- solute Mn atom at the (111) pure twist boundary (Σ7 CSL) in fcc Cu, solute coverage of one atom per 1.16 nm²: GGA-PBEsol (remark: the same calculation in r2SCAN missed its lab check) segregation energy from a substitutional site in bulk Cu (negative if bound) (most stable site) -0.01 eV